compound  space group  theory  remark  E<sub>form</sub> [eV atom⁻¹]
intermetallic Hf<sub>2</sub>Pd<sub>3</sub>Ag  P4mm, #99  BEEF-vdW  -  -0.62
Al<sub>3</sub>B<sub>2</sub>P<sub>5</sub>  Imm2, #44  DFT-LDA  -  -0.38
Sn2HfS3Se3  P3m1  r2SCAN+D3(BJ)-ATM  -  -0.90
GeHfO<sub>4</sub>  C222<sub>1</sub>, #20  WC  doubtful: it includes the strain energy of another functional's geometry  -2.46
SiSnO<sub>4</sub>  Cmmm, #65  RPA@r2SCAN  -  -2.30
yttrium nickel silicide YNiSi  P4/nmm, #129  DFT (PBEsol)  -  -0.85
hafnium niobium sulfide HfNb<sub>3</sub>S<sub>6</sub>  R-3, #148  r2SCAN-L  doubtful: it includes the strain energy of another functional's geometry  -1.29
BaSrPtGa  R3m  SCAN  -  -0.81
Mo<sub>2</sub>VS<sub>5</sub>Se  P3m1, #156  SevenNet-0 (machine-learned potential)  doubtful: it includes the strain energy of another functional's geometry  -0.84
BeCdSe2  Pmc21  OFR2  -  -0.72
Ta<sub>3</sub>CN<sub>2</sub>  Cm, #8  DFT (r2SCAN)  -  -1.01
lithium scandium selenide LiScSe<sub>2</sub>  P-3m1, #164  DFT (r2SCAN)  -  -1.84
chalcopyrite BeSiN2  I-42d  DFT-LDA  -  -1.58
barium copper arsenide BaCu<sub>2</sub>As<sub>2</sub>  P4/nmm, #129  DFT (PBEsol)  -  -0.55
TiP-type HfP  P63/mmc  MS-B86bl  -  -1.30
Sc3NiCu2  P4/mmm  optB88-vdW  -  -0.41